Simulation summary

crystal & system & method & remark & result \\
\hline
unsupported (0001) nanosheet of 4 cation layers taken from the wurtzite polymorph of AlN (P6_3mc) & adsorption of OH⁻ at the positive polar face and H⁺ at the opposite face, each at an areal density of 3 per 33 Å², 2×2 cell & HSE06 on r²SCAN+rVV10 geometries & not checked against measurements; rough, as the bare film leaves this phase & adsorption energy ΔE$_{ads}$ of H$_{2}$O on the bare slab, normalized per pair of surface charges added (negative if stabilizing) -3.130 eV \\
polar o-phase (Pca21) HfO$_{2}$ (101) film with 8 layers of metal ions and vacuum on both sides & polar c axis, -1.5% in-plane biaxial strain, 1 OH⁻ on the P+ face and 1 H⁺ on the P− face per 35 Å² & r²SCAN on r²SCAN+rVV10 geometries & not checked against measurements; rough, as the bare film leaves this phase & adsorption energy ΔE$_{ads}$ of H$_{2}$O on the bare slab, normalized per pair of surface charges added (negative if stabilizing) -3.076 eV \\
polar o-phase (Pca21) ZrO$_{2}$ (011) film with 8 layers of metal ions and vacuum on both sides & polar axis along c, 2 H$_{2}$O adsorbed on each surface per 38 Å² cell & LDA on r²SCAN+rVV10 geometries & the same calculation in r2SCAN+rVV10 missed its lab check; includes the effect of the field from its faces' net charge; it may have no barrier to the lower form; rough, as the bare film leaves this phase; only metastable & adsorption energy per H$_{2}$O relative to the bare film (negative if favorable) -1.439 eV \\
a free-standing (110) film of 4 cation layers cut from tetragonal (P42/nmc) Hf0.5Zr0.5O2 & indexed on a 3.6 × 3.6 × 5.2 Å cell, Hf and Zr in alternate planes, with 2 H2O taken up on each face per 26 Å² cell & PBEsol on r²SCAN+rVV10 geometries & the same calculation in r2SCAN+rVV10 missed its lab check; the bare film was held to its symmetry & adsorption energy per H$_{2}$O relative to the bare film (negative if favorable) -1.943 eV \\
unsupported (0001) nanosheet of 6 cation layers taken from the wurtzite polymorph of ZnO (P6_3mc) & adsorption of NH$_{2}$⁻ at the positive polar face and H⁺ at the opposite face, each at an areal density of 2 per 36 Å², 2×2 cell & r²SCAN+rVV10 & not checked against measurements; rough, as the bare film leaves this phase & adsorption energy ΔE$_{ads}$ of NH$_{3}$ on the bare slab, normalized per pair of surface charges added (negative if stabilizing) -2.449 eV \\